| compound | space group | case | method | remark | result |
|---|---|---|---|---|---|
| tetragonal La-Ag-In compound La4AgIn | P4/mmm | (110) surface plane, slab thickness = 11.1 Å | DFT (r2SCAN) | - | surface energy 0.71 J/m² |
| famatinite Cu3SbS4 | I-42m | N substituting for S, 12.5% N | PBEsol+D3(BJ) | - | density of states within about 0.4 eV of the Fermi level 0.427 states/eV per atom |
| Zr3MoRu2Si3 | Amm2 | (010) surface, 5.9 Å film | DFT (r2SCAN) | - | density of states within about 0.2 eV of the Fermi level 0.824 states/eV per atom |
| Ti5NbNi6Ag3 | Cmmm | middle pair | DFT (r2SCAN) | doubtful: it includes the strain energy of another functional's geometry | interaction energy of the pair (negative for attraction) -0.046 eV |
| tetragonal VHfTaC3 (vanadium hafnium tantalum carbide) | I4mm | (110) surface plane, slab thickness = 6.6 Å | SOGGA | - | work function 3.48 eV |
| Ti5GeSb2 | I4/mcm | - | DFT (r2SCAN) | - | density of states within about 0.4 eV of the Fermi level 0.800 states/eV per atom |
| tetragonal potassium monoferrite | I-42d | Mn replacing Fe (Mn_Fe), site fraction 1/8 | DFT (r2SCAN) | - | substitution energy -0.51 eV |
| TiNbMnRu | P4mm | (110) surface, 19.3 Å film | hybrid DFT (HSE06) | doubtful: it includes the strain energy of another functional's geometry | surface energy 3.14 J/m² |
| cubic La6In2O (lanthanum indium oxide) | Fm-3m | - | DFT (LDA) | - | density of states within about 0.4 eV of the Fermi level 1.180 states/eV per atom |
| tetragonal La-Ir-In-Ga compound La2Ir4InGa3 | P-4m2 | Pb replacing In (Pb_In), site fraction 1/4 | DFT (r2SCAN) | - | density of states within about 0.4 eV of the Fermi level 0.459 states/eV per atom |
| tetragonal Mg-Ru-Ga compound MgRuGa | I4mm | (110) surface plane, slab thickness = 11.2 Å | hybrid DFT (HSE06) | doubtful: it includes the strain energy of another functional's geometry | surface energy 1.64 J/m² |
| Na3Ba3As2Bi | - | (10-10) film, about 7 Å thick (on the ordered crystal's own axes), with Sr for the outermost Ba | optB88-vdW | - | ionization energy 2.80 eV |
| rhombohedral TlAsTe2 | R3m | neutral Te vacancy (V_Te) (site 2 of 2), 28-atom supercell, referenced to the pure elements | hybrid DFT (HSE06) | doubtful: it includes the strain energy of another functional's geometry | formation energy 1.78 eV |
| Ta2TiSi2C5 | P3m1 | B substituting for C (next to 4 Si), 1 in 15 | hybrid DFT (HSE06) | - | substitution energy 0.78 eV |
| rhombohedral LaSc3O6 (lanthanum scandium oxide) | R3 | - | r2SCAN-L | doubtful: the cell isn't fully relaxed | volume 12.7 Å³ per atom |
| tetragonal Y-Pt-Sn compound Y2Pt2Sn | P4/mbm | - | DFT (LDA) | doubtful: it includes the strain energy of another functional's geometry | formation energy -1.15 eV per atom |